DFT results

ordered Hf₀.₅Zr₀.₅O₂ (No. 4), Hf-site Zn (Zn_Hf), atomically ordered alloy
functional: HSE06
Zn displacement from the ideal lattice site, charge state +2: 0.48 Å